DFT-r2SCAN predicts that La2PtSi (lanthanum platinum silicide) in Amm2 has a C11 of 112 GPa, a C12 of 59.7 GPa, a C13 of 50.6 GPa, a C22 of 118 GPa, a C23 of 64.4 GPa and a C33 of 79.4 GPa. r²SCAN+rVV10 gives C24H32Br2N4O6 in P-1 a C11 of 26.1 GPa, a C12 of 9.9 GPa, a C13 of 12.1 GPa, a C22 of 19.7 GPa, a C23 of 9.5 GPa and a C33 of 17.9 GPa. DFT-r2SCAN predicts that the Y-Ti-Ni compound YTiNi in P4/nmm has a C11 of 140 GPa, a C12 of 77.2 GPa, a C13 of 66.4 GPa, a C33 of 141 GPa, a C44 of 33.5 GPa and a C66 of 35.6 GPa. DFT-r2SCAN gives CaLaZnGe (calcium lanthanum zinc germanide) in F-43m a C11 of 79.5 GPa, a C12 of 38.5 GPa and a C44 of 38.2 GPa.